Calculated properties

## LiCuSe [P-6m2]
hybrid DFT (HSE06) results
density: 4.548 g/cm³
mean distance to the nearest neighbour: 2.566 Å
lattice constant a: 4.046 Å
lattice constant c: 3.850 Å
mean distance from the Li site to its 12 nearest neighbours: 3.027 Å

## Ti2AgAl3 [Cmmm]
PET-OMat-S (machine-learned potential) results
formation energy: -0.3 eV/atom